Q: What does r2SCAN give for substitutional indium on the tin site (InSn) in intermetallic LaIrSn [P31m, no. 157] (1 of 9 replaced)?
A: The density of states within about 0.4 eV of the Fermi level is 0.566 states/eV per atom.